First-principles data

| compound | symmetry | case | theory | remark | surface energy γ [J/m^2] |
|---|---|---|---|---|---|
| MgBeSe$_2$(010) slab | Cm, #8 | 5.8 Å thick film | HSE06 hybrid DFT | - | 0.45 |
| Pd$_4$Cu$_3$In$_2$(010) slab | C2/m, #12 | 8.1 Å thick film | HSE06 hybrid DFT | doubtful: it includes the strain energy of another functional's geometry | 1.27 |
| NiTa2O6 | P42/mnm | (001) surface, 13.5 Å film | HSE06 hybrid DFT | - | 2.37 |
| NbTi$_2$C$_3$(11$\bar{2}$0) slab | P$\bar{3}$m1, #164 | 9.2 Å thick film | MACE-MPA-0 (machine-learned potential) | - | 3.12 |
| Cu$_2$HgIn$_2$S$_5$(010) slab | Cm, #8 | 3.9 Å thick film | MACE-MPA-0 (machine-learned potential) | - | 0.27 |
| Zr$_3$Fe(100) slab | Cmcm, #63 | 4.9 Å thick film | MACE-MPA-0 (machine-learned potential) | - | 1.79 |
| Ag$_4$SbSe$_4$(110) slab | C2/m, #12 | 7.4 Å thick film | r2SCAN meta-GGA | doubtful: it includes the strain energy of another functional's geometry | 0.27 |
| AuZnGe(110) slab | F$\bar{4}$3m, #216 | 6.4 Å thick film | GGA-PBEsol | - | 0.90 |
| Mn$_2$FePtNi$_2$(110) slab | P4mm, #99 | 5.8 Å thick film | GGA-PBEsol | - | 2.25 |
| AgSbSe3 | C2/m | (100) surface, 13.6 Å film | GGA-PBEsol | - | 0.25 |
| Au$_4$Cu$_4$Ge(001) slab | I4/mmm, #139 | 5.7 Å thick film | HISS | doubtful: it includes the strain energy of another functional's geometry | 1.01 |
| Hf$_2$B$_3$(100) slab | Cmcm, #63 | 5.2 Å thick film | GGA-PBEsol | - | 3.71 |
| HfCo$_2$P$_2$(11$\bar{2}$0) slab | P$\bar{3}$m1, #164 | 12.7 Å thick film | r2SCAN meta-GGA | - | 2.07 |
| ScAgSn(11$\bar{2}$0) slab | P$\bar{6}$m2, #187 | 4.7 Å thick film | vdW-DF | doubtful: it includes the strain energy of another functional's geometry | 0.86 |
| SrLaO$_4$(010) slab | Cm, #8 | 4.1 Å thick film | BLYP | doubtful: it includes the strain energy of another functional's geometry | 0.71 |
| Ba$_2$Cd(110) slab | I4/mmm, #139 | 17.8 Å thick film | HISS | doubtful: it includes the strain energy of another functional's geometry | 0.36 |